DFT results

underdense amorphous InGaZnO4 of density 5.53 g/cm³, O atom (bonded to 1 In, 1 Ga and 2 Zn; 3.06 Å from the defect) at an O vacancy holding one H (charge +1; as H on metal; the missing O was bonded to 2 In and 1 Ga; nearest metals In at 2.1 Å, In at 2.2 Å, Ga at 2.9 Å, Zn at 3.8 Å and Zn at 4.1 Å) by LAK on r2SCAN geometries (remark: such values missed their lab check; a learned potential made the glass) → ¹⁷O C_Q -1.20 MHz